Simulation summary

compound; system; method; remark; result
silicon nitride Si-N hydrolysis (aqueous, H2PO4⁻-assisted, cluster model Si(NH2)2(OH)-NHSiH3); associative attack at 1 molar etchant, with 3 more water molecules included explicitly; ωB97M-V/C-PCM//B3LYP-D4; this method missed its lab check; "Gibbs energy of the seventh transition state relative to the separated reactants (H transfer, 25 °C) 9.1 kJ/mol; relative Gibbs energy of adduct IM7 at 25 °C (separated reactants = 0) -5.0 kJ/mol; Gibbs energy of the eighth transition state relative to the separated reactants (Si-N breaks, 25 °C) 6.3 kJ/mol; G_rel of the product complex (25 °C, reference: infinitely separated reactants) -38.0 kJ/mol"
aqueous cleavage of the Si-N bond of Si(NH2)2(OH)-NHSiH3 (a cluster model of silicon nitride) by acetic acid; associative attack at 1 molar etchant, with 3 more water molecules included explicitly; LC-ωPBE-D3(BJ)/SMD//B3LYP-D4; this method missed its lab check; "Gibbs energy of the seventh transition state relative to the separated reactants (Si-N breaks, 25 °C) 10.4 kJ/mol; G_rel of the product complex (25 °C, reference: infinitely separated reactants) -53.1 kJ/mol"
H3PO4-facilitated splitting of the Si–N linkage of Si(NHSiH3)F2-NHSiH3 (a molecular model of silicon nitride) by water in aqueous media; associative attack at 1 molar etchant, with 3 more water molecules included explicitly; ωB97M-V/SMD//B3LYP-D4; this method missed its lab check; "Gibbs energy of the seventh transition state relative to the separated reactants (H transfer, 25 °C) 28.2 kJ/mol; relative Gibbs energy of adduct IM7 at 25 °C (separated reactants = 0) -0.5 kJ/mol; Gibbs energy of the eighth transition state relative to the separated reactants (Si-N breaks, 25 °C) 23.2 kJ/mol; G_rel of the product complex (25 °C, reference: infinitely separated reactants) -36.8 kJ/mol"
Si–N bond cleavage by F⁻ in the silicon nitride cluster model Si(NH2)F2-NH2 in aqueous solution; associative attack at 1 molar etchant, with 3 more water molecules included explicitly; PBE0-D3(BJ)/SMD//B3LYP-D4; this method missed its lab check; "Gibbs energy of the seventh transition state relative to the separated reactants (Si-N breaks, 25 °C) 10.0 kJ/mol; G_rel of the product complex (25 °C, reference: infinitely separated reactants) -54.7 kJ/mol"